First-principles data

DFT-PBEsol gives a (010) surface slab of FeNiB2 (iron nickel boride) (about 7 Å thick (on the ordered crystal's own axes), with Pd for the outermost Fe) a mean distance to the nearest neighbour of 1.917 Å, a height between the outermost atoms of 6.092 Å and a distance from a replaced site to the nearest atom of the rest of the film of 2.114 Å.